Calculations on titanium vanadium carbide (Ti3VC4) [Pm-3m, No. 221] with DFT (r2SCAN) yield an isotropic aggregate VS of 6.233 km/s and a ΘD (elastic) of 957.2 K. With DFT (PBEsol), we obtain for lanthanum aluminum tantalum oxide (LaAlTa2O8) [P2/m, No. 10] an isotropic aggregate VS of 3.245 km/s and a ΘD (elastic) of 468.8 K. With DFT (PBEsol), we obtain for the Co-Pd-Ag-In compound CoPdAg2In [P3m1, No. 156] an isotropic aggregate VS of 1.418 km/s and a ΘD (elastic) of 184.6 K. Calculations on niobium tungsten boride (Nb2WB6) [R-3m, No. 166] with DFT (PBEsol) yield an isotropic aggregate VS of 4.636 km/s and a ΘD (elastic) of 737.8 K. Calculations on the Ta-Mn-Mo compound Ta8MnMo [P-1, No. 2] with hybrid DFT (HSE06) yield an isotropic aggregate VS of 2.299 km/s and a ΘD (elastic) of 297.9 K. With DFT (PBEsol), we obtain for Ag2 Mg1 Se4 Si1 [Pmn2_1, No. 31] an isotropic aggregate VS of 1.692 km/s and a ΘD (elastic) of 195.8 K. With DFT (PBEsol), we obtain for AlAsO4 [I41md] an isotropic aggregate VS of 5.195 km/s and a ΘD (elastic) of 819.1 K. With HSE12, we obtain for the Ba-La-Zn-In compound BaLaZn3In [P3m1, No. 156] an isotropic aggregate VS of 1.760 km/s and a ΘD (elastic) of 193.0 K. With optPBE-vdW, we obtain for MnSi2 [P6422] an isotropic aggregate VS of 4.289 km/s and a ΘD (elastic) of 621.7 K. Calculations on ScSb2S4Br [C2/m] with DFT (PBEsol) (remark: doubtful: it relaxed to a cell whose proportions differ from the given one's by over 8%) yield an isotropic aggregate VS of 2.032 km/s and a ΘD (elastic) of 235.5 K. With HSEsol, we obtain for Al1 N3 Si1 Zn1 [P2_1, No. 4] an isotropic aggregate VS of 5.390 km/s and a ΘD (elastic) of 822.7 K. Calculations on As1 B3 P1 Sb1 [P3m1, No. 156] with DFT (PBEsol) yield an isotropic aggregate VS of 4.770 km/s and a ΘD (elastic) of 644.1 K. Calculations on the W-Co-Al-Cu compound W2Co6Al3Cu [I4mm, No. 107] with PET-OMat-S (machine-learned potential) yield an isotropic aggregate VS of 3.277 km/s and a ΘD (elastic) of 474.1 K. With SevenNet-0 (machine-learned potential), we obtain for barium strontium calcium fluoride (BaSrCaF6) [Imm2, No. 44] an isotropic aggregate VS of 2.446 km/s and a ΘD (elastic) of 316.8 K. Calculations on LuInNb2O8 [Cm] with DFT (PBEsol) yield an isotropic aggregate VS of 2.727 km/s and a ΘD (elastic) of 376.0 K. Calculations on manganese iron nitride (Mn5Fe3N2) [I4/mmm, No. 139] with MACE-MPA-0 (machine-learned potential) yield an isotropic aggregate VS of 3.433 km/s and a ΘD (elastic) of 521.0 K.